First-principles data

compound  space group  case  theory  remark  result  expt.
ordered Mg0.5Cd0.5Cl2  -  ultrathin sheet  PBE  without LO-TO splitting  highest-frequency Γ mode without LO–TO splitting 315 1/cm  -
Ta2S5  Pmm2  -  PBEsol  -  density of states N(E) averaged over approximately E<sub>F</sub> ± 0.4 eV 0.323 states/eV per atom  -
Mg2ZnCl6  C2/m  -  HSE06@PBE  -  theoretical band gap 6.10 eV  -
rhombohedral K<sub>3</sub>Li<sub>3</sub>PAs  R3m  -  PBE  -  average electron effective mass 0.20 m_e  -
orthorhombic TiWO<sub>5</sub>  Pmn2<sub>1</sub>  -  PBE  -  theoretical E<sub>g</sub>^dir 1.548 eV  -
Zr3CN  R-3  +0.8% uniaxial strain along [0001]  r2SCAN+SOC  -  theoretical band gap 0.00 eV  -
SrPbZr2O6  Amm2  -  MACE-MPA-0+D3(BJ) (machine-learned potential)  -  formation energy -3.07 eV/atom  -
InP  P63mc  on the lattice of InAs  PBE  doubtful  Hill shear modulus 26.52 GPa; Young's modulus E in the Hill approximation 62.85 GPa; C11 71.57 GPa; C12 19.28 GPa; C13 8.86 GPa; C33 82.22 GPa  unstrained InP (F-43m): Young's modulus 89 GPa; unstrained InP (zincblende, F-43m): shear modulus 36.5 GPa (isotropic polycrystal average)
monoclinic TiPtS<sub>4</sub>  P2/m  -  PET-MAD-S 1.6+D3(BJ) (machine-learned potential)  -  incompressibility 39 GPa  -
orthorhombic Na<sub>4</sub>TiP<sub>2</sub>O<sub>9</sub>  Cmme  shear strain of +6.75% between the [010] and [100] directions  r2SCAN  -  theoretical E<sub>g</sub>^dir 3.298 eV  -
FeSe (iron selenide)  -  isolated sheet  PBEsol  doubtful  WF 4.38 eV  -
tetragonal Zr<sub>2</sub>CN  P4/mmm  -  PBEsol+SOC  -  density of states N(E) averaged over approximately E<sub>F</sub> ± 0.2 eV 0.253 states/eV per atom; ⟨v<sub>F</sub>⟩ 8.015 10⁵ m/s  -
hexagonal KLiTe<sub>2</sub>  P6<sub>3</sub>/mmc  -  HSE06  -  theoretical E<sub>g</sub>^dir 0.753 eV  -
monoclinic Ga<sub>3</sub>AlO<sub>6</sub>  Cm  at 4 gigapascals  SevenNet-0+D3(BJ) (machine-learned potential)  -  volume 10.2 A^3/atom  -
cubic lanthanum aluminate  Pm-3m  (001)-plane biaxial strain: -0.75%  GW (G0W0@PBE)  -  theoretical band gap 4.51 eV  unstrained LaAlO3 (perovskite, R-3c): band gap 5.6 eV
cubic Ni<sub>2</sub>InSn  Fm-3m  -  PET-OMat-S (machine-learned potential)  without LO-TO splitting  highest-frequency Γ mode without LO–TO splitting 156 1/cm  -